DFT results

rhombohedral Ti2V3Cu [R-3m, #166] by TM → volume 14.3 Å3/atom